Computed values

According to r2SCAN+D3(BJ), Sc3Se2P2 (space group C2/m) has a DOS near EF (about ±0.2 eV) of 0.377 states/eV per atom.

According to r2SCAN+D3(BJ), tetragonal scheelite BiVO4 (space group I41/a) (+1% uniaxial strain along [001]) has a softest optical mode frequency at q = 0 (negative if unstable) of 60.64 cm-1, a relative permittivity εr (electronic contribution, averaged over directions) of 6.460, an orientationally averaged refractive index in the long-wavelength limit of 2.542 and an optical birefringence (extraordinary minus ordinary) of -0.205. Experimentally, unstrained BiVO4 (phase not stated) has a refractive index of 2.45 (single crystal, at 670 nm, mean refractive index).

According to MACE-MPA-0 (machine-learned potential), NaBiHf2O6 (space group R3) has a softest optical mode frequency at q = 0 (negative if unstable) of 92.92 cm-1.

According to PBEsol, Ag4Au4SeS3 (space group Cm) (remark: doubtful: the cell and its end members may not have kept one structure) has a mixing energy relative to AgAuS and AgAuSe in the P21/m structure of 3.487 meV atom⁻¹.

At the r²SCAN level, Si2GeO6 (space group Cc, monoclinic) shows an εs of 4.9.

According to optB86b-vdW, Nb2MoO8 (space group P1, triclinic) (+0.8% biaxial strain parallel to (001)) has a calculated Eg (direct) of 2.556 eV.

At the PBEsol level, Na2CaGeCl6 (space group R3, rhombohedral) (-2.25% biaxial strain parallel to (0001)) shows a total energy per atom referenced to zero strain of 2.968 meV atom⁻¹ and an average in-plane stress (σxx + σyy)/2 (tensile > 0) of -0.837 GPa.

According to PET-OMat-S (machine-learned potential), Ga7NAs6 (space group R3m, rhombohedral) has a VRH shear modulus G of 28.99 GPa, a Hill-averaged Young's modulus of 75.32 GPa, a C11 of 95.73 GPa, a C12 of 55.53 GPa, a C13 of 30.34 GPa and a C33 of 139.7 GPa.

At the optB86b-vdW level, CdAt2 (space group P42/nmc) shows a formation energy of -0.59 eV per atom.

According to LDA, CsK2AsO4 (space group I-42m, tetragonal) (remark: doubtful) has a reciprocal of the direction-averaged inverse hole effective mass of 2.865 m_e.

According to PBEsol, Pt2NiCuAl2 (space group R3m, rhombohedral) (shear strain of +6.75% between the [1-100] and [11-20] directions) has a DOS near EF (about ±0.2 eV) of 0.518 states/eV per atom, a total energy per atom referenced to zero strain of 0.479 meV atom⁻¹ and a shear stress of 0.243 GPa.

According to PBEsol, La3CuSnSe7 (space group P63, hexagonal) (-1.2% biaxial strain parallel to (0001)) has a volume of 25.1 Å^3/atom.

According to HSE06, V8Au (space group I4/mmm, tetragonal) (+2% biaxial strain parallel to (001)) has a calculated bandgap energy of 0.00 eV.

According to HSEsol+SOC, MgCdPb2P4 (space group I-4) has a calculated bandgap energy of 0.52 eV.

According to HISS, CaMn2As2 (space group P-3m1, trigonal) (remark: not the ground state) has a maximum site-projected spin moment of 4.637 Bohr magnetons.

According to HSE06, In2Te (space group R-3m, rhombohedral) (at p = 2 GPa) has a DOS near EF (about ±0.2 eV) of 0.332 states/eV per atom.

According to HSE06, K2Ba2BiSb (space group P-4m2, tetragonal) ((1,1) superlattice) has a calculated bandgap energy of 1.43 eV.

At the HSE06 level, NbRu5 (space group Cmmm, orthorhombic) shows a DOS near EF (about ±0.4 eV) of 0.737 states/eV per atom, a VRH shear modulus G of 150.7 GPa, a Hill-averaged Young's modulus of 389.2 GPa, a highest zone-center phonon frequency of the computed cell of 247.1 cm-1, a Poisson's ratio (Voigt–Reuss–Hill average) of 0.291 and a polycrystalline longitudinal sound velocity of 6.583 km/s.

According to LDA+SOC, TiV2Mo (space group Fm-3m, cubic) has a DOS near EF (about ±0.2 eV) of 1.788 states/eV per atom.

According to HSE06, CaPdF6 (space group Fm-3m) (on the lattice of SrPdF6) has a calculated bandgap energy of 4.28 eV.

At the HSE06 level, Ga2SbTe3Se (space group Cm) (remark: doubtful: the cell and its end members may not have kept one structure) shows a mixing energy relative to Ga2SbSe4 and Ga2SbTe4 in the I4/m structure of -0.081 meV atom⁻¹.

According to revTPSS, MgHg3Te4 (space group P-43m, cubic) has a volume of 35.2 Å^3/atom.

At the PET-MAD-S 1.6 (machine-learned potential) level, Ca4Cd2SbAsBi2 (space group Cm, monoclinic) shows a volume of 29.2 Å^3/atom.

According to MACE-MPA-0 (machine-learned potential), MgInGaHfO6 (space group R3) has a Debye temperature from elastic constants of 468.4 K.

According to r²SCAN, Cs2NaCdF6 (space group Fm-3m, cubic) (+3.6% biaxial strain parallel to (001)) has a DOS near EF (about ±0.2 eV) of 0.879 states/eV per atom, a total energy per atom referenced to zero strain of 9.126 meV atom⁻¹ and an average in-plane stress (σxx + σyy)/2 (tensile > 0) of 2.127 GPa.

According to PBEsol+SOC, Ce3AlN (space group Pm-3m, cubic) has a net magnetization of 0.31 Bohr magnetons per atom.

At the LDA level, Ti3WIn2 (space group P4/mmm) (remark: doubtful: it includes the strain energy of another functional's geometry) shows a formation energy of -0.21 eV per atom.

According to r²SCAN, IrNiCuAl3 (space group P4mm, tetragonal) has a DOS near EF (about ±0.2 eV) of 0.206 states/eV per atom, a direction-averaged ωp of 4.547 eV, a free-carrier plasma energy in the ab plane of 5.079 eV, a Drude plasma energy ħω_p along the c axis of 3.232 eV, a mean ρ0 × λ over crystal directions of 18.24 10⁻¹⁶ Ω m² and an in-plane ρλ product of 14.84 10⁻¹⁶ Ω m².

According to PBEsol+SOC, BiSF (space group P63mc) has a formation energy of -1.19 eV per atom.

At the SevenNet-l3i5 (machine-learned potential) level, Rb2AlF6 (space group P-3m1, trigonal) shows a formation energy of -2.92 eV per atom.

At the SevenNet-0 (machine-learned potential) level, Sc6Sn2N (space group Fm-3m, cubic) shows a polycrystalline longitudinal sound velocity of 4.593 km/s, a transverse wave speed cT in a polycrystalline solid of 1.658 km/s and a Debye temperature from elastic constants of 206.1 K.

According to r²SCAN, Nb2Ta (space group C2/m) (+1% uniaxial strain along [100]) has a volume of 18.1 Å^3/atom.